DFT results

hexagonal FeInO3 (space group P63/mmc) was studied in r²SCAN, where its bulk modulus B equals 187 GPa.
Within a search for surface states (r²SCAN), Y3GaO6 (space group Cmc21) is found to have a calculated extent of unoccupied surface states into the band gap of 0.37 eV, a calculated extension of filled surface states into the gap from the valence band edge of 0.03 eV and a calculated total extent of surface states into the band gap of 0.40 eV.
Within r²SCAN, the (112) surface of DyPdIn5 (space group P4/mmm) is found to have a work function of 4.15 eV.
Within r²SCAN, stannite Cu2HgGeTe4 (space group I-42m) is found to have a shear modulus G of 22 GPa and a Young modulus of 59 GPa.
NaFe3O5 (space group Cmcm) was studied in r²SCAN+U, where its shear modulus G equals 71 GPa and its Young modulus equals 182 GPa.
A (100) slab of rock salt BaO was studied in the study of adsorption in HSE06+D4 (starting from r²SCAN's structures), where its HSE06+D4 adsorption energy of hydrogen equals 0.30 eV.
VRhAs (space group Pnma) was studied in r²SCAN, where its maximum atomic magnetic moment μ_max equals 1.98 μ_B, its saturation magnetic polarisation Js equals 0.00 T and its energetic preference for ferromagnetism over the lowest-lying alternative ordering equals -179 meV per magnetic atom.
Within r²SCAN, GdMg2Ir (space group Cmcm) is found to have a bulk modulus B of 73 GPa.
Sc4Hf3O12 (space group P-1) was studied in r²SCAN, where its formation energy equals -3.84 eV per atom.
Within r²SCAN, Sc6Al2O (space group P-3m1) is found to have a shear modulus G of 59 GPa and a Young modulus of 142 GPa.
Zn_i in Nb3SiC (space group Cmcm) was studied in r²SCAN (remark: with one C atom pushed out of its site, with the framework broken), where its Zn–host binding energy for a single guest atom equals -5.22 eV.
Within r²SCAN+rVV10, a (100) slab of MnAsSe4 (space group C2/m) is found to have a work function of 5.53 eV.
Within r²SCAN, Sc2O2Te (space group I4/mmm) is found to have a formation energy of -3.00 eV per atom.
The (112) surface of Mo2CoB2 (space group Immm) (no spin) was studied in r²SCAN, where its work function equals 4.88 eV.
Within the study of a defect (r²SCAN, against HSE06's band edges), N_i in La4Ti3O12 (space group R-3) is found to have a ΔHf of the defect at EF = E_VBM + Eg/2 in its most favorable growth limit of 5.15 eV and a formation energy of the interstitial with the Fermi level at midgap, referenced to the pure element of 4.12 eV.
Within r²SCAN+rVV10, a (310) slab of HfZr3O (space group Pm-3m) is found to have a surface energy per unit area of 2.18 J/m².